DFT results

- Ti<sub>2</sub>Co intermetallic (I4/mmm, No. 139): DFT (r2SCAN) lowest q = 0 optical phonon frequency ν<sub>opt</sub> (minus sign if imaginary) 211.4 cm-1
- hafnium titanium sulfide Hf<sub>2</sub>TiS<sub>6</sub> (P-3m1, No. 164), (0001) plane strained biaxially by +1%: rVV10 lowest q = 0 optical phonon frequency ν<sub>opt</sub> (minus sign if imaginary) -92.09 cm-1
- Co3Rh (Pm-3m), on the lattice of Ir3Rh: hybrid DFT (HSE06) (remark: doubtful: the run may have ended in a false, metastable or unconverged electronic or spin state) lowest q = 0 optical phonon frequency ν<sub>opt</sub> (minus sign if imaginary) 121.4 cm-1
- VS (Pnma), +1% biaxial strain in the (001) plane: DFT (r2SCAN) lowest q = 0 optical phonon frequency ν<sub>opt</sub> (minus sign if imaginary) 90.02 cm-1
- Ga<sub>5</sub>NP<sub>3</sub>As (Imm2, No. 44): DFT (PBEsol) lowest q = 0 optical phonon frequency ν<sub>opt</sub> (minus sign if imaginary) 65.11 cm-1, lattice thermal conductivity (κ<sub>xx</sub> + κ<sub>yy</sub> + κ<sub>zz</sub>)/3 at 300 K 16.53 W m⁻¹ K⁻¹, isotopically pure lattice thermal conductivity κ<sub>pure</sub> at 300 K, averaged over x, y and z 16.84 W m⁻¹ K⁻¹
- MgSbO<sub>2</sub>F (P2<sub>1</sub>/m, No. 11): rVV10 lowest q = 0 optical phonon frequency ν<sub>opt</sub> (minus sign if imaginary) 86.87 cm-1
- ordered ScTe<sub>0.5</sub>Se<sub>1.5</sub> (P1, No. 1), (010) plane strained biaxially by -1.5%: PET-OMat-S (machine-learned potential) lowest q = 0 optical phonon frequency ν<sub>opt</sub> (minus sign if imaginary) 45.43 cm-1
- CaZrPd<sub>2</sub> intermetallic (P4/mmm, No. 123): PET-OMat-S (machine-learned potential) lowest q = 0 optical phonon frequency ν<sub>opt</sub> (minus sign if imaginary) 85.77 cm-1
- Ga<sub>6</sub>PAs<sub>4</sub>Sb (P3m1, No. 156): DFT (r2SCAN) lowest q = 0 optical phonon frequency ν<sub>opt</sub> (minus sign if imaginary) 36.29 cm-1, lattice thermal conductivity (κ<sub>xx</sub> + κ<sub>yy</sub> + κ<sub>zz</sub>)/3 at 300 K 23.60 W m⁻¹ K⁻¹, basal-plane (⊥ c) lattice thermal conductivity at T = 300 K 27.84 W m⁻¹ K⁻¹, isotopically pure lattice thermal conductivity κ<sub>pure</sub> at 300 K, averaged over x, y and z 24.09 W m⁻¹ K⁻¹
- TiSi<sub>3</sub>C<sub>4</sub> (Pmm2, No. 25), (001) plane strained biaxially by +1%: r2SCAN+D3(BJ)-ATM lowest q = 0 optical phonon frequency ν<sub>opt</sub> (minus sign if imaginary) 209.4 cm-1, average ε<sub>∞</sub> 9.192, isotropically averaged refractive index n(λ → ∞) 3.032
- trigonal AgAl3IrMo3 (P3m1, #156): PET-OMAD-S (machine-learned potential) lowest q = 0 optical phonon frequency ν<sub>opt</sub> (minus sign if imaginary) 72.36 cm-1
- calcium aluminum arsenide CaAlAs (I4/mmm, No. 139): DFT (PBEsol) lowest q = 0 optical phonon frequency ν<sub>opt</sub> (minus sign if imaginary) 83.49 cm-1
- In<sub>5</sub>GaSe<sub>3</sub>S<sub>3</sub> (P3m1, No. 156), (0001) plane strained biaxially by +2.25%: rVV10 lowest q = 0 optical phonon frequency ν<sub>opt</sub> (minus sign if imaginary) 17.40 cm-1
- Mg<sub>3</sub>NBi (Pm-3m, No. 221): DFT (PBEsol) lowest q = 0 optical phonon frequency ν<sub>opt</sub> (minus sign if imaginary) 138.3 cm-1, birefringence (n<sub>e</sub> − n<sub>o</sub>) 0.000
- MgTiIrPt intermetallic (I-4m2, No. 119): DFT (PBEsol) lowest q = 0 optical phonon frequency ν<sub>opt</sub> (minus sign if imaginary) 122.1 cm-1, e-ph resistivity at 300 K (I ∥ ab) 73.03 μΩ·cm, phonon resistivity ρ<sub>ph</sub> parallel to c at T = 300 K 3.795 μΩ·cm, dimensionless electron–phonon coupling λ<sub>el</sub>-ph 0.169, mean free path of electrons at 300 K 15.45 nm
- zirconium niobium carbide Zr<sub>2</sub>Nb<sub>4</sub>C<sub>3</sub> (P-3m1, No. 164): PET-OMAD-S (machine-learned potential) lowest q = 0 optical phonon frequency ν<sub>opt</sub> (minus sign if imaginary) 37.07 cm-1